With DFT-PBEsol, we obtain for MoPt<sub>2</sub> [No. 227] (remark: doubtful) an electronic DOS in a window of about ±0.2 eV centered on the Fermi energy of 0.596 states/eV per atom.
Calculations on Ba<sub>3</sub>BeN<sub>2</sub>O [No. 123] with DFT-r2SCAN yield a m<sub>e</sub>* of 0.53 m₀.